{"formula": "ZnPbH₆", "sg": "R3̄m, no. 166", "xc": "r2SCAN meta-GGA", "volume per atom [Å^3/atom]": 9}
{"formula": "Pt₄NiGa", "sg": "Cmmm, no. 65", "case": "ferromagnetic configuration", "xc": "DFT (PBEsol)", "volume per atom [Å^3/atom]": 14}